Simulation summary

According to HSE06, Co2PaReO8 (Cmmm, no. 65) has a max abs(m) in Co atomic spheres of 2.61 μB.